## Ge$_{5}$Si$_{4}$C (space group Cm, monoclinic), neutral vacant Si site (Va$_{Si}$) (site 3 of 4), cell size N$_{atoms}$ = 30
r²SCAN results
average outward relaxation of the first-neighbor shell around the defect: 0.448 angstrom
maximum host-atom displacement: 0.777 angstrom

## MgMnBi$_{2}$S$_{4}$Br$_{2}$ (space group C2/m, monoclinic)
HSE results
remark: not the ground state
mean atomic volume: 24 Å³ per atom

## MgAs$_{2}$, (001)-oriented film, roughly 8 Å in thickness, outermost As sites occupied by Bi
r2SCAN-L results
valence band maximum below the vacuum level: 4.3 eV

## InGa$_{3}$As$_{3}$Sb (space group Pm, monoclinic)
r²SCAN results
a-axis length: 6.863 angstrom
b lattice parameter: 4.151 angstrom
length of lattice vector c: 7.220 angstrom

## Ag2CuSbS4 (space group I-42m), I substituting for S, 1 in 16
r²SCAN results
substitution energy: 0.3 eV

## CaMg$_{11}$Pd (space group P$\bar{1}$, triclinic), neutral vacant Mg site (Va$_{Mg}$) (next to 2 Ca, 9 Mg and 1 Pd), 26-atom supercell, referenced to the pure elements
AM05 results
remark: doubtful: it includes the strain energy of another functional's geometry
energy of formation: 0.9 eV

## LiEuPSe$_{4}$ (space group Ama2, orthorhombic), substitutional As on the P site (As$_{P}$), doped with 16.7% arsenic
GGA-PBEsol results
remark: doubtful: the run may have ended in a false, metastable or unconverged electronic or spin state
doped-site bond distance d$_{avg}$, averaged over the 4 nearest neighbours: 2.406 angstrom

## HfTaAu (space group P4/nmm, tetragonal)
PET-OMAD-S (machine-learned potential) results
remark: without LO-TO splitting
maximum zone-center phonon frequency (no LO-TO splitting): 156 cm-1